First-principles data

[WC] Au: density of states N(E) averaged over approximately EF ± 0.4 eV = 0.286 states/eV per atom
[PBE+D3(BJ)] NbMoSe2S2 (P3m1), 4 + 4 superlattice (remark: doubtful): density of states N(E) averaged over approximately EF ± 0.4 eV = 0.399 states/eV per atom
[DFT (PBE)] RuRhCoNi intermetallic (Pm, monoclinic), 1/1 superlattice: density of states N(E) averaged over approximately EF ± 0.4 eV = 1.264 states/eV per atom, spin polarization near the Fermi level = -21.93 %, maximum local spin moment = 1.774 μB
[SCAN] TaWC2 (P3m1): density of states N(E) averaged over approximately EF ± 0.4 eV = 0.558 states/eV per atom
[AM05] tantalum hafnium vanadium carbide TaHfVC₂ (R3m, rhombohedral) (remark: doubtful): density of states N(E) averaged over approximately EF ± 0.4 eV = 0.388 states/eV per atom
[WC] Ag: density of states N(E) averaged over approximately EF ± 0.4 eV = 0.257 states/eV per atom, Drude plasma energy ħω_p averaged over directions = 9.280 eV, bulk resistivity × MFP, directional mean = 8.394 10⁻¹⁶ Ω m² [lab value: plasma energy = 8.88 eV (Drude fit to reflectance)]
[DFT (PBEsol)] Fe2Co2PdPtNi2 (Pmmm), 1 + 1 superlattice: density of states N(E) averaged over approximately EF ± 0.4 eV = 0.827 states/eV per atom, spin polarization near the Fermi level = -48.15 %, maximum local spin moment = 2.849 μB
[DFT-LDA] CN₂NbV₂ (Amm2, orthorhombic): density of states N(E) averaged over approximately EF ± 0.4 eV = 0.381 states/eV per atom
[DFT (PBEsol)] palladium nickel silicide PdNiSi₂ (Pmn2₁, orthorhombic): density of states N(E) averaged over approximately EF ± 0.4 eV = 0.276 states/eV per atom
[DFT (PBEsol)] L10 NiPd, 1/1 superlattice: density of states N(E) averaged over approximately EF ± 0.4 eV = 1.497 states/eV per atom, spin polarization near the Fermi level = -57.22 %, maximum local spin moment = 0.774 μB, Drude plasma energy ħω_p averaged over directions = 7.083 eV, in-plane Drude plasma frequency = 7.115 eV, c-axis unscreened plasma energy = 7.021 eV
[optB86b-vdW] Ge₃PbSi₂ (Imm2, orthorhombic): density of states N(E) averaged over approximately EF ± 0.4 eV = 0.095 states/eV per atom
[r2SCAN meta-GGA] Co₂FeMnNi₂Pt₂ (Pmmm, orthorhombic), 1/1 superlattice: density of states N(E) averaged over approximately EF ± 0.4 eV = 0.656 states/eV per atom, spin polarization near the Fermi level = -47.75 %, maximum local spin moment = 3.736 μB
[r2SCAN meta-GGA] C₂CdSe₂Ti₂Zn (Pmm2, orthorhombic), 1/1 superlattice: density of states N(E) averaged over approximately EF ± 0.4 eV = 0.106 states/eV per atom
[DFT (PBE)] CaZrIr₄ intermetallic (F-43m, cubic), 1/1 superlattice: density of states N(E) averaged over approximately EF ± 0.4 eV = 0.681 states/eV per atom
[AM05] hafnium titanium niobium nitride HfTiNbN₃ (P3m1, trigonal): density of states N(E) averaged over approximately EF ± 0.4 eV = 0.374 states/eV per atom
[DFT-LDA] Co₂Ir₂NiCu₃ intermetallic (P2, monoclinic), 1/1 superlattice: density of states N(E) averaged over approximately EF ± 0.4 eV = 1.203 states/eV per atom, spin polarization near the Fermi level = -37.42 %, maximum local spin moment = 1.573 μB
[DFT (PBE)] tin lead phosphide SnPbP₂ (P2/m, monoclinic), 1/1 superlattice: density of states N(E) averaged over approximately EF ± 0.4 eV = 0.163 states/eV per atom
[DFT-LDA] CNNbTa (P3m1, trigonal), 1/1 superlattice: density of states N(E) averaged over approximately EF ± 0.4 eV = 0.485 states/eV per atom
[r2SCAN meta-GGA] Li₂AgBi intermetallic (F-43m, cubic): density of states N(E) averaged over approximately EF ± 0.4 eV = 0.050 states/eV per atom
[r2SCAN meta-GGA] Bi2AlRuO6 (R3), 1 + 1 superlattice (remark: doubtful): density of states N(E) averaged over approximately EF ± 0.4 eV = 0.315 states/eV per atom, spin polarization near the Fermi level = -91.69 %
[DFT (PBEsol)] CGe₃PbSi₂Sn (Pmm2, orthorhombic), 1/1 superlattice: density of states N(E) averaged over approximately EF ± 0.4 eV = 0.311 states/eV per atom
[DFT (PBE)] As₂PPd₄SbSr₂ (P4mm, tetragonal), 1/1 superlattice: density of states N(E) averaged over approximately EF ± 0.4 eV = 0.449 states/eV per atom
[DFT (PBEsol)] ordered PdGe₀.₅Si₀.₅ (Pmn2₁, orthorhombic): density of states N(E) averaged over approximately EF ± 0.4 eV = 0.283 states/eV per atom
[r²SCAN+D3(BJ)] tantalum niobium molybdenum sulfide TaNbMo₂S₈ (Pm, monoclinic), 1/1 superlattice: density of states N(E) averaged over approximately EF ± 0.4 eV = 0.463 states/eV per atom